With r²SCAN, we obtain for the spinel MgAl$_{2}$S$_{4}$(310) surface a surface energy of 0.7 J/m2. Calculations on strontium phosphide (Sr$_{3}$P$_{14}$) (P2$_{1}$/c) with AMSET without the carriers' screening of phonons (r²SCAN's bands fitted to HSE06's, with spin-orbit coupling) yield a mobility of electrons at 600 K by AMSET of 4 cm²/(V s), a peak power factor with electrons at 600 K by AMSET of 7.2 μW/(cm K²), a Seebeck coefficient with 10¹⁹ electrons per cm³ at 600 K by AMSET of -503 μV/K, a peak figure of merit with electrons at 600 K for an assumed lattice of 0.38, a mobility of electrons at 600 K by AMSET along the second-best axis of 3 cm²/(V s) and a rate at which polar phonons scatter electrons in the pure crystal at 600 K of 362.5 per ps.